First-principles data

(101)-oriented Mg5Au4Ge surface (space group No. 123), 9.5 Å thick / HSE06 hybrid DFT (remark: doubtful: it includes the strain energy of another functional's geometry) / surface energy 1.02 J/m2
Be2Cu4SiGeSe8 (space group Imm2) / PET-OMAD-S (machine-learned potential) / volume 19.7 Å³/atom
(010)-oriented Ca2AlSi surface (space group No. 38), 11.1 Å thick / HSE06 hybrid DFT (remark: doubtful: it includes the strain energy of another functional's geometry) / surface energy 0.93 J/m2
Ta3Nb2Se4 (space group No. 8) / DFT-LDA / density of states within about 0.4 eV of the Fermi level 0.544 states/eV per atom
MoNi7 (space group No. 38) / HSE06 hybrid DFT / density of states within about 0.4 eV of the Fermi level 0.673 states/eV per atom
(101)-oriented La5Cu4Zn surface (space group No. 123), 3.5 Å thick / DFT (PBEsol) / theoretical band gap 0.00 eV
CsLaPbF6 (space group No. 143), neutral H interstitial (H_i), 27 atoms per supercell / DSH (remark: doubtful: a hybrid seldom loses a moment, so this one has probably kept a false state from its start) / theoretical widest gap near the Fermi level 6.113 eV / theoretical gap between filled and empty levels 0.000 eV / net spin moment of the cell 0.000 μB / largest spin moment on one atom 0.000 μB
ZrV2SnSe8 (space group No. 5) / vdW-DF-cx / density of states within about 0.4 eV of the Fermi level 0.542 states/eV per atom / spin polarisation near the Fermi level 59.64 % / largest spin moment on one atom 1.229 μB